DFT results

Calculations on a neutral Al vacancy in Ag2CuAl2 in R-3m (35-atom cell) with SOGGA yield a near-Fermi-level density of states (DOS, window half-width ≈ 0.4 eV) of 0.326 states/eV per atom.
Calculations on the (010) surface of GeSiCSn in Pmm2 (9.4 Å film) with BEEF-vdW yield an E_vac − EF of 4.67 eV.
Calculations on IrRu4 in #166 with r2SCAN yield a near-Fermi-level density of states (DOS, window half-width ≈ 0.2 eV) of 0.966 states/eV per atom.
With PBEsol, we obtain for As2Fe4Y(1 0 0) in #136 (7.1-Å-thick slab) a magnetic moment of 0.73 μ_B/atom.
With PBEsol, we obtain for a (100) film of BaNi2Si (about 10 Å thick, with Ca for the outermost Ba) a near-Fermi-level density of states (DOS, window half-width ≈ 0.2 eV) of 0.540 states/eV per atom.
With r2SCAN, we obtain for the (110) surface of La4As2TeS in Imma (15.3 Å film) an E_vac − EF of 2.71 eV.
Calculations on an iridium-for-hafnium substitution (Ir_Hf) in GeHf2 in #140 (1-in-16 replacement) with r2SCAN yield a substitution energy of 1.32 eV.
Calculations on GePbS4SeSn4Te in #8 with PBEsol yield a computed electronic band gap of 0.33 eV.
Calculations on a (10-10)-oriented slab of GaLaRh (~12 Å thick, indexed on the ordered crystal's axes, outermost La replaced by Y) with r2SCAN yield a near-Fermi-level density of states (DOS, window half-width ≈ 0.2 eV) of 0.697 states/eV per atom.
Experimentally, undoped ZnS (sphalerite, F-43m) has a band gap of 3.6 eV. With PBEsol, we obtain for Co substituting for Zn in zinc-blende ZnS in F-43m (6.25% Co) a computed largest spacing between adjacent energy levels near the Fermi level of 0.967 eV and a computed energy gap between occupied and unoccupied states of 0.967 eV.
With TM, we obtain for Sb substituting for S in galena (PbS) in Fm-3m (6.25% Sb) a computed energy gap between occupied and unoccupied states of 0.000 eV.
With HSE06, we obtain for BaGe3Pd(1 0 0) in #107 (4.5-Å-thick slab) an E_vac − EF of 3.65 eV.